Computed values

CsCl-type RuSi in Pm$\bar{3}$m by PET-MAD-S 1.6 (machine-learned potential) => V/N 12.4 Å3/atom
AgBiPI in R3m by DFT (LDA) => bulk modulus B 57 GPa